compound & space group & system & method & remark & result \\
\hline
molybdenum (Mo) & Im-3m & Al_Mo–Cl_Mo defect pair, 3.23 Å pair in a 108-site cell, parent sites 3.15 Å apart, 2 host atoms common to both first shells & r²SCAN & - & shortest Cl-Mo interatomic distance 2.49 Å; displacement of Cl from the ideal lattice site 0.46 Å \\
bare Ir(111) surface & - & surface Ir atom (bonded to H and 9 Ir, and to Si of the adsorbate; 0.1 Å above the adsorbate-free surface's top heavy atom; one of 2 alike) beside reacted SiH2(NMe2)2 (split into C4H12N2Si (on Ir) and 2 × H (on Ir)), at a coverage of 0.98/nm² & r2SCAN on r2SCAN+rVV10 geometries & other products may be lower & Q_Bader of Ir (ground state) -0.50 e; Bader charge on Ir in the core-hole state, including the charge of the hole -0.59 e; spread of initial-state Ir 4f7/2 binding-energy shifts over like sites (maximum minus minimum) 0.07 eV \\
InGaZnO4 in the amorphous state & - & reaction Zn-O + NH3 → Zn-NH2 + H-O of one molecule with one Zn-O bond, for cleavage of one typical 1.97 Å bond between the Zn under attack (bound to 5 O) and the departing O (bound to 1 Zn and 3 In, at 92°, 115° and 139° to that bond) & r2SCAN+rVV10 & this method missed its lab check on reaction energies; a learned potential made the glass; other bonds change too; the search is unsure in glasses with a metal; the attacked bond doesn't fully break & free energy change of the reaction at 25 °C with every gaseous species at 1 bar 1.99 eV; free energy change of the reaction at 400 °C with every gaseous species at 1 bar 2.64 eV; free energy change of the reaction at 900 °C with every gaseous species at 1 bar 3.46 eV \\
one Se atom on free-standing graphene with a 21.8° tilt boundary of pentagons and heptagons & - & - & RPBE-D3(0) on r2SCAN+rVV10 geometries & barely checked against measurements & Eb (most stable site, vs. free atom, positive when bound) 0.96 eV \\
polar orthorhombic (Pca21) Hf0.5Zr0.5O2 with La on 12.5% of the cation sites and compensating vacancies on 3.12% of the O sites & - & (001) film at 0% biaxial strain, one quasi-random Hf14Zr14La4O62 cell, uniform polarization reversal with oxygen crossing the cation planes, through Pbcm & r2SCAN+rVV10 & not checked against measurements; includes an atom's hop to another site & energy barrier for polarization reversal 177.9 meV per formula unit; energy of the switched state referenced to the as-built state, dopants staying on the same sites 57.0 meV per formula unit; half of the polarisation reversal 2P_s along the c-axis 73.5 μC/cm2 \\
β-Ga2O3 (C2/m) with Se on 5.56% of the O sites (3.2×10²¹ cm⁻³) & - & periodic array of neutral dopants, site beside 3 Ga (1 of them tetrahedral), at the undoped r2SCAN lattice, no spin-orbit coupling & r²SCAN & not checked against measurements; the valence band edge is ill-defined & calculated mean energy of the lowest impurity band in the gap above the valence band edge 0.14 eV; calculated minimum energy of the lowest impurity band in the band gap, measured from the valence band maximum -0.34 eV; calculated maximum energy of the lowest defect band in the gap above the valence band edge 0.50 eV; filling of the lowest impurity band in the gap 100 %; Se-projected weight of the lowest gap impurity band 26 %; fraction on the neighbours of Se of the lowest impurity band in the gap 11 % \\
amorphous InGaZn4O7 with an amorphous HfO2 overlayer & - & O atom (bonded to 1 H at 0.98 Å, 1 Ga at 1.87 Å, 1 Zn at 2.22 Å and 1 In at 2.30 Å; bonded to the added H; 2.3 Å into the amorphous InGaZn4O7 from the interface) at a Zn vacancy with added H (charge +2; spin moment 1 μB; 2.5 Å into the amorphous InGaZn4O7 from the interface) in a stack & PBEsol ΔSCF on HSE06 geometries & atoms' shifts narrowly missed their lab check; one small model of the interface; the mean of any spin-split line; includes a wider rearrangement of the stack; atoms move off their sites; the passivant doesn't stay bonded at the defect & O 1s chemical shift from the average binding energy in the bulk-like region of the amorphous InGaZn4O7 in the absence of the defect 1.20 eV \\
GaSe multilayer (N = 4) with stacking sequence (AbbA)(BccB)(AbbA)(BaaB) & - & site order: bottom to top, uppercase = anion & DFT-LDA & not checked against measurements & lattice constant (fixed at the monolayer value) 3.706 Å; dipole potential step (upper vacuum relative to lower vacuum) -0.8 mV; vertical 2D polarization (up is positive) -0.007 pC/m \\
one additional Ge atom in an amorphous SiOₓ network with x = 1.5 & - & charge state q = 0, lowest-energy site per supercell, averaged over supercells & r2SCAN+rVV10 on r2SCAN geometries & not checked against measurements; the glass is a bond-switching model & solution energy referenced to bulk Ge 1.86 eV; solution energy relative to a free Ge atom -2.20 eV \\
W at the coincidence interface of Mo(110) with two sheets of graphene & - & one solute atom per 1.12 nm², matched at 16:22 surface cells, rotated by 6.2°, graphene strained by -0.1% and -2.6% & r2SCAN+rVV10 & the same calculation in r2SCAN missed its lab check; an idealized interface, with no sites tried inside the graphene & segregation-induced change in the ideal work of separation per solute atom left on the graphene side (Rice-Wang, negative = embrittling) 7.79 eV; change in the work of separation per unit interface area, solute segregated to the graphene fracture surface 1.12 J/m² \\
a single Pd adatom on bare AlN(10-10) & - & - & transition-state theory on HSE06//r2SCAN+rVV10 with r2SCAN+rVV10's prefactor & the same calculation in r2SCAN+rVV10 missed its lab check on barriers & hopping rate per path in the second easiest direction at 25 °C 0.16 s⁻¹; hopping rate per path in the second easiest direction at 100 °C 70 s⁻¹; hopping rate per path in the second easiest direction at 250 °C 73000 s⁻¹; hopping rate per path in the second easiest direction at 400 °C 3.5e+06 s⁻¹ \\
(2×1)-reconstructed Ge(100) surface with one Ge–SH and one Ge–H per dimer, all Ge–SH on the same side of the row & - & F atom (in F5W; bonded to W; F-W 1.89 Å) of the adsorbed product of the step S-H* + WF6 → S-WF5* + HF, at a coverage of 0.78/nm² & r2SCAN on r2SCAN+rVV10 geometries & the product may have lower forms; less sure, as electrons probably drifted into a level that the hole pulls down & Bader charge on F in the core-hole state, including the charge of the hole 0.03 e; Bader electrons gained by the adsorbate upon core-hole creation (overestimates the charge transfer) 0.55 \\
ScAl & Pm-3m & vacancy-mediated Y diffusion, from substitutional Y on the Al sublattice plus an Al vacancy, the most stable pair having Y on an Sc site & r²SCAN & - & Bader charge on Y in the most stable configuration 1.23 e; magnetic moment of Y in the lowest-energy state 0.08 μB; relaxation volume in the lowest-energy state 17.3 Å³; shortest Y-Al distance in the lowest-energy state 2.95 Å; shortest Y-Sc distance in the lowest-energy state 3.20 Å \\
beta-gallium oxide & C2/m & substitutional Mo on the Ga site, Ga site with 4 O ligands, mean bond length 1.84 Å, net spin moment 0 μB when the charge is +3 and 1 μB when it is +2, metastable geometry at charge +2 & DD-r2SCAN & such values missed their lab check & Franck–Condon relaxation energy in charge state +3 after a vertical transition from charge state +2 1.30 eV; dimensionless Huang–Rhys coupling constant S for the defect relaxing in charge state +3 from its charge +2 geometry 35; effective vibrational quantum ħΩ at charge +3 along the generalized coordinate Q between charge states +3 and +2 32 meV; Franck–Condon relaxation energy in charge state +2 after a vertical transition from charge state +3 1.32 eV; dimensionless Huang–Rhys coupling constant S for the defect relaxing in charge state +2 from its charge +3 geometry 35; effective vibrational quantum ħΩ at charge +2 along the generalized coordinate Q between charge states +3 and +2 33 meV \\
pristine (101) facet of anatase TiO2 & - & reaction Ti* + CF3COOH(g) → Ti(CF3COO)* + H* (on O) at a top Ti atom (originally bonded to 5 O), 1.55 nm² surface cell & HSE06-D3(BJ)//r2SCAN+rVV10 & not checked against measurements & reaction energy of ligand uptake -1.41 eV \\
o-hafnium oxide & Pca21 & substitutional Mg on the Hf site complexed with substitutional F on the O site, charge 0, spin 1/2, on the O site with 3 Hf at a mean 2.10 Å, about C1 symmetry, nucleus: O with 2 Hf at 2.00 to 2.09 Å and 1 Mg at 2.16 Å, 2.62 Å from the atom with the most spin & r2SCAN on HSE06 geometries & this charge is never the stable one; the electron may be partly the host's own & CQ(¹⁷O) -1.12 MHz; Voronoi atomic spin population ρ 0.078 electrons \\
gas-phase ligand exchange between TaHI4 and BH3 to form TaH2I3 and BH2I & - & - & collision-limit rate theory on PW6B95-D3(BJ)//ωB97X-D3(BJ) & not checked against measurements; no saddle was found, and the real rate may be far lower; the pair may be trapped as a complex & upper bound on log10 k_HPL at 100 °C (k in cm³/molecule/s) -17.4; upper bound on log10 k_HPL at 200 °C (k in cm³/molecule/s) -15.4; upper bound on log10 k_HPL at 300 °C (k in cm³/molecule/s) -14.0; upper bound on log10 k_HPL at 400 °C (k in cm³/molecule/s) -13.1 \\
dititanium nitride (Ti2N) & P42/mnm & substitutional vanadium on the Ti site & RPBE on r2SCAN geometries & not checked against measurements & solution energy of V relative to bulk V and bulk Ti 0.62 eV \\
hydroxylated α-Al2O3(0001), with 15.3 bridging OH per nm² & - & C atom (bonded to H, 2 C and La; one of 15 alike) of intact adsorbed LaCp3, coverage 0.73 per nm² & PBEsol ΔSCF on r2SCAN+rVV10 geometries & not checked against measurements; less sure, as electrons probably drifted into a level that the hole pulls down & core-level C 1s binding-energy shift (relative to C bonded to H, 2 C and La in gaseous LaCp3) -1.43 eV \\
bare Cu(111) & - & C atom (in a molecule with no bond to the surface; bonded to 3 H and C) of intact adsorbed Si(nPr)Cl3, coverage 1.14 per nm² & RPBE ΔSCF on r2SCAN+rVV10 geometries & not checked against measurements; at best metastable, as a reacted form is lower & core-level C 1s binding-energy shift (relative to C bonded to 3 H and C in gaseous Si(nPr)Cl3, after adding the adsorbate-free surface's work function) -1.56 eV \\
heavily vanadium-doped SiGe (F-43m, 1.5×10²¹ dopant atoms/cm³ on 6.25% of the germanium sites) & - & periodically doped ordered alloy, neutral impurities, r2SCAN cell parameters from before doping, excluding SOC & TASK on r2SCAN geometries & not checked against measurements & mean position of the minority-spin V d resonance in the conduction band with respect to the valence band top 2.84 eV; bottom of the V d level in the conduction band in the minority-spin channel, referenced to the valence band maximum 1.80 eV; E_top(V d, minority spin, in CB) − E_VBM 4.13 eV; occupied fraction of the V d-derived minority-spin level inside the conduction band 0.0 %; percentage of the minority-spin V d level in the conduction band residing on the V atom 38 % \\
BAs (F-43m) with S on 6.25% of the As sites (2.3×10²¹ cm⁻³) & - & periodic array of neutral dopants, at the undoped r2SCAN lattice, no spin-orbit coupling & LAK on r2SCAN geometries & the same calculation in HSE06 missed its lab check; the Fermi level is uncertain & EF − EV 2.114 eV \\
amorphous In-Ga-Zn-O (In:Ga:Zn = 2:1:2) & - & Zn atom (bonded to 4 O and 1 H; to 4 O without the defect; 2.05 Å from the defect) at interstitial H (charge -1; as H on metal; nearest metals Zn at 1.7 Å, Ga at 2.0 Å, Zn at 2.0 Å, Ga at 3.1 Å and Zn at 3.2 Å) & HSE06 on r2SCAN geometries & such values missed their lab check; a learned potential made the glass; usually not the lowest form at this charge & ⁶⁷Zn NQCC (C_Q) 19.3 MHz \\
an NbOI2-type monolayer of NbOI2 & - & at +2% strain along the halogen-bridged axis with the other axis held, relaxed from a polar start & r2SCAN+rVV10 & not checked against measurements & unit-cell length along the metal–oxygen chain direction 3.894 Å; periodicity along the halogen-bridged axis 7.661 Å; out-of-plane distance Δz between the two surface atomic planes 4.56 Å; metal dimerization Δ = d_long − d_short of the M–M distances across the halogen bridges 1.304 Å; in-plane 2D polarization 110 pC/m; mean effective charge of a metal cation over its polar off-centre shift 9.6 e \\